Simulation summary

1. cubic NiSnU [F-43m, no. 216]: r²SCAN largest on-site spin moment (sphere-integrated) 1.94 μ_B
2. rhombohedral As<sub>2</sub>CaPb<sub>2</sub> [R-3m, no. 166]: r2SCAN+rVV10 heat of formation -0.65 eV per atom